First-principles data

| compound | symmetry | theory | result |
|---|---|---|---|
| intermetallic LaCuZn | P$\bar{6}$m2 | DFT (r2SCAN) | field gradient Vzz (La) 2.89 ×10²¹ V/m²; field gradient's asymmetry (La) 0.00; quadrupole coupling size (La) 14.4 MHz; highest NQR line (La) 3.08 MHz; field gradient Vzz (Cu) 7.83 ×10²¹ V/m²; field gradient's asymmetry (Cu) 0.00 |
| barium yttrium fluoride (BaY$_{3}$F$_{11}$) | P$\bar{1}$ | DFT (r2SCAN) | hole mass (at 13° from a) 31 m_e |